DFT results

At the the study of a defect (r2SCAN+rVV10, against HSE06's band edges, with one trapped carrier's self-interaction removed) level, the P_{S} defect in Cd2ZnS3 (Cc, no. 9) shows a defect's formation energy in mid-gap, under the growth that favours it of 1.07 eV.

According to r2SCAN, NaCl-type CeO (remark: the magnetic order is undecided) has a largest atomic moment of 0.72 μB, a magnetisation of 0.00 T and a size of the spin polarisation at Fermi level of 0.00 %.

According to r2SCAN, ordered Mg0.5Cd0.5O (R-3m, no. 166) has an energy of formation of -2.0 eV per atom.

According to isotropic Eliashberg theory in r2SCAN, ScTi2N2 (Immm, no. 71) has a superconducting temperature by isotropic Eliashberg theory of 3.6 K.